Calculated properties

## silver zinc gallium telluride AgZnGaTe3 (space group Cm)
r2SCAN meta-GGA results
density: 5.77 g cm⁻³
energy relative to the most stable decomposition products: 17 meV/atom
cohesion energy: 2.73 eV per atom

## rhodium bromide RhBr3 (space group P63/mcm)
r2SCAN+U+rVV10 results
density: 5.20 g cm⁻³
energy relative to the most stable decomposition products: 55 meV/atom
measured: RhBr3 (monoclinic, C2/m): density = 5.56 g/cm³

## Zr-Tc-Zn compound Zr4TcZn3 (space group P4/mmm)
r2SCAN meta-GGA results
density: 7.49 g cm⁻³
energy relative to the most stable decomposition products: 1 meV/atom
cohesion energy: 4.56 eV per atom
DOS at the Fermi level: 0.45 per eV per atom

## SnN2 (space group Pa-3)
r2SCAN+rVV10 results
density: 7.44 g cm⁻³
energy relative to the most stable decomposition products: 269 meV/atom
cohesion energy: 4.09 eV per atom

## V-Pd-Cu compound VPd2Cu (space group I4/mmm)
r2SCAN meta-GGA results
density: 9.87 g cm⁻³
energy relative to the most stable decomposition products: -2 meV/atom
cohesion energy: 4.43 eV per atom
DOS at the Fermi level: 0.51 per eV per atom

## CdI2-type Se2Sn
r2SCAN+rVV10 results
density: 5.82 g cm⁻³
energy relative to the most stable decomposition products: -67 meV/atom
cohesion energy: 3.40 eV per atom
measured: density = 6.01 g/cm³ (trigonal), cohesive energy = 3.03 eV per atom (heats of formation)

## Ca6Al7O16F (space group I-42d)
r2SCAN meta-GGA results
density: 2.74 g cm⁻³
energy relative to the most stable decomposition products: -5 meV/atom
cohesion energy: 6.17 eV per atom
measured: Ca6Al7O16F (I-43d): density = 2732 kg/m³ (X-ray density)

## CdIn4P4S (space group R3m)
r2SCAN+rVV10 results
density: 4.75 g cm⁻³
energy relative to the most stable decomposition products: 8 meV/atom
cohesion energy: 3.35 eV per atom